| compound | space group | method | formation energy per atom [eV atom⁻¹] |
|---|---|---|---|
| CdHfO3 (cadmium hafnium oxide) | R-3 | DFT (r2SCAN) | -2.76 |